Computed values

formula; symmetry; theory; shear modulus (Hill average) [GPa]; Young's modulus (Hill average) [GPa]; Poisson's ratio (Hill average); longitudinal speed of sound in a polycrystal [km/s]; transverse speed of sound in a polycrystal [km/s]; elastic Debye temperature [K]
VPd2; Cmcm, #63; MACE-MPA-0 (machine-learned potential); 54.71; 147.1; 0.344; 4.825; 2.351; 320.6